DFT results

DFT-PBEsol gives FePtCu2 [P4mm] a C12 of 104.5 GPa, a C13 of 168.8 GPa, a C33 of 218.8 GPa, a C44 of 120.7 GPa, a highest spin moment of any atom of 2.740 μB and a ν_VRH of 0.321.
DFT-PBEsol predicts that a (100)-oriented surface of tetragonal LaNi2BiSb [P4/nmm] (4.5 Å thick film) has a mean density of states in a window of roughly ±0.2 eV centred on EF of 0.653 states/eV per atom.
DFT-PBEsol predicts that a (101)-oriented surface of tetragonal Au2SiTe4 [I-42m] (5.2 Å thick film) has an E_surf of 0.28 J m-2.
r2SCAN+rVV10 gives Ti3Pt2NiGe3 [P3m1] a formation energy per atom of -0.88 eV/atom.
CAM-B3LYP predicts that KNaSmTaO5 [P4/nmm] has a highest spin moment of any atom of 4.905 μB.
DFT-HSE06 gives rhombohedral KNa2LaI6 [R3] a computed electronic band gap of 4.72 eV.
DFT-HSE06 predicts that the (100) surface of PtSnS [Pca21] (9.2 Å film) (remark: doubtful: the k-points may have missed a band edge, or a crossing of bands) has an ionization potential (IP) of 4.90 eV.
SevenNet-l3i5 (machine-learned potential) gives trigonal Ru4Ir5Co3 [P3m1] a formation energy per atom of 0.00 eV/atom.
DFT-r2SCAN gives a (10-10)-oriented surface of hexagonal TaRuCo [P63/mmc] (14.6 Å thick film) a work function of 4.00 eV.
DFT-r2SCAN predicts that a (110)-oriented surface of tetragonal Mg3Sc4Rh [P4/mmm] (6.9 Å thick film) (remark: doubtful: the cells may be in different spin or electronic states, so their differences needn't come from the stated change) has a net magnetization of 0.05 μB per atom.
PBEsol+D3(BJ) gives a (010)-oriented surface of orthorhombic ordered Ga0.6Al0.4P [Imm2] (9.6 Å thick film) a computed electronic band gap of 0.86 eV.
DFT-PBEsol predicts that Pb2Cd2SnSe5 [R-3m] (remark: without LO-TO splitting) has a top zone-centre optical mode of 154 cm⁻¹.
DFT-HSE06 predicts that a (110)-oriented surface of orthorhombic Mn3Fe4Co2Ni [Pmmm] (4.0 Å thick film) has a computed electronic band gap of 0.00 eV.
DFT-r2SCAN predicts that a slab cut parallel to the (11-20) plane of BaSrPtSi (thickness t ≈ 11 Å (ordered-cell indices), Ca substitution at the outermost Ba sites) has a mean density of states in a window of roughly ±0.2 eV centred on EF of 0.746 states/eV per atom.
DFT-HSE06 gives a (10-10)-oriented surface of hexagonal Ti5Co [P63/mmc] (9.4 Å thick film) (remark: doubtful: it includes the strain energy of another functional's geometry) an E_surf of 1.78 J m-2.
HSEsol gives a (110)-oriented surface of tetragonal RuPt5 [P4/mmm] (3.9 Å thick film) (remark: doubtful) a mean density of states in a window of roughly ±0.2 eV centred on EF of 0.689 states/eV per atom.
DFT-PBEsol gives monoclinic AlIn4P2Sb3 [Cm] a formation energy per atom of -0.12 eV/atom.
DFT-r2SCAN predicts that the neutral point defect V_O (5-fold site) in rhombohedral Sr3Cr2O8 [R-3m] (periodic cell with 26 atoms) has an average outward movement of the atoms coordinating the defect site of 0.889 angstrom and a maximum change in position of a host atom of 0.889 angstrom.
DFT-PBEsol gives the neutral point defect Co_Ir (next to 8 Ir and 5 Si) in orthorhombic Ir3CoSi2 [Pmc21] (periodic cell with 24 atoms) a mean density of states in a window of roughly ±0.4 eV centred on EF of 0.708 states/eV per atom, a spin polarization near EF of -5.52 %, a total magnetization of the cell of 2.335 μB and a highest spin moment of any atom of 0.524 μB.
MACE-MPA-0 (machine-learned potential) predicts that monoclinic Au3Al3SeS5 [Cm] has a bulk elastic modulus of 78 GPa.
vdW-DF3-opt2 gives a slab cut parallel to the (100) plane of dicobalt nitride (approximately 8 Å thick, with Ir on the outermost Co sites) a mean density of states in a window of roughly ±0.2 eV centred on EF of 0.894 states/eV per atom.
DFT-HSE06 gives a (11-20)-oriented surface of rhombohedral RbLaSe2 [R-3m] (17.6 Å thick film) an ionization potential (IP) of 4.77 eV.
r2SCAN+rVV10 predicts that the point defect Te_Pt in 1T-platinum(IV) sulfide (1/9 substitution) has an a-axis length of 3.553 angstrom, a cell length c of 5.468 angstrom, an average bond length at the dopant site (6 nearest neighbors) of 2.614 angstrom and a ΔV_atom/V_atom of 5.287 %.
PET-OMat-S (machine-learned potential) gives orthorhombic La2NiGaSi2 [Imm2] a volume per atom of 21.6 Å³ per atom.
GAM gives the point defect In_Si in tetragonal ThSiSe [I4/mmm] (1/10 substitution) (remark: doubtful: it includes the strain energy of another functional's geometry) a substitutional energy of 0.79 eV.
r2SCAN+D4 predicts that a (11-20)-oriented surface of rhombohedral CdZn3Se2Te2 [R3m] (8.4 Å thick film) has an electron affinity χ of 3.61 eV.
rVV10 predicts that an atomically thin sheet of monoclinic InGa2Te3 [Cm] (1 layer thick) has an ionization potential (IP) of 5.18 eV.
DFT-PBEsol predicts that the point defect Ag_Ru (site 2 of 2) in 9R-barium ruthenate (1/6 substitution) has a mean density of states in a window of roughly ±0.4 eV centred on EF of 0.618 states/eV per atom.
OFR2 gives a (001)-oriented surface of orthorhombic barium sulfate [Pnma] (3.6 Å thick film) an ionization potential (IP) of 6.19 eV.
DFT-PBEsol gives cubic SrPbCrReO6 [F-43m] (remark: doubtful) a mean density of states in a window of roughly ±0.4 eV centred on EF of 0.257 states/eV per atom, a spin polarization near EF of -64.74 % and a highest spin moment of any atom of 2.244 μB.
DFT-r2SCAN predicts that the (100) surface of CsLiCl2 [P4/nmm] (12.1 Å film) has an ionization potential (IP) of 6.46 eV.
DFT-PBEsol predicts that a slab cut parallel to the (11-20) plane of TaWC2 (film thickness ~7 Å) has an a-axis length of 5.117 angstrom, a b of 11.39 angstrom, an average nearest-neighbour interatomic distance of 2.111 angstrom and a z_max − z_min of the atomic positions of 5.842 angstrom.